r2SCAN meta-GGA gives Y6IrS4 (space group Cmcm) a mean atomic volume of 22.7 Å³ per atom.

r2SCAN meta-GGA predicts that Sc8FeCo2 (space group C2/m) has a mean atomic volume of 19.2 Å³ per atom.

r2SCAN meta-GGA gives NiRhSi (space group P4/nmm) a mean atomic volume of 12.1 Å³ per atom.

r2SCAN meta-GGA gives LaZn9Al2 (space group I41/amd) a mean atomic volume of 16.2 Å³ per atom.

r2SCAN meta-GGA gives BaMnSi2S6 (space group C2/c) a mean atomic volume of 22.7 Å³ per atom.

r2SCAN+rVV10 gives FrGeH3 (space group Pmn21) a mean atomic volume of 19.9 Å³ per atom.

r2SCAN+rVV10 predicts that BaAg2SiTe3Se (space group P1) has a mean atomic volume of 30.0 Å³ per atom.

r2SCAN meta-GGA gives Sc2MgAg3 (space group P4/mmm) a mean atomic volume of 19.4 Å³ per atom.

r2SCAN+rVV10 predicts that Sr3Pb3Cu3O8Cl (space group Pm) has a mean atomic volume of 15.9 Å³ per atom.

r2SCAN meta-GGA gives Mg3NiAg2In3 (space group P-62m) a mean atomic volume of 19.0 Å³ per atom.

r2SCAN meta-GGA predicts that MnAmSe3 (space group Cmcm) has a mean atomic volume of 22.4 Å³ per atom.

r2SCAN meta-GGA predicts that TlAg2PO4 (space group I222) has a mean atomic volume of 14.8 Å³ per atom.

r2SCAN+rVV10 predicts that LaInSe2 (space group R-3m) has a mean atomic volume of 31.2 Å³ per atom.

r2SCAN meta-GGA predicts that CaLa4Co (space group P21/m) has a mean atomic volume of 34.6 Å³ per atom.

r2SCAN meta-GGA gives Cu7ZnSi2 (space group I4/mmm) a mean atomic volume of 13.0 Å³ per atom.

r2SCAN meta-GGA predicts that MgMnSi (space group P4/nmm) has a mean atomic volume of 16.7 Å³ per atom.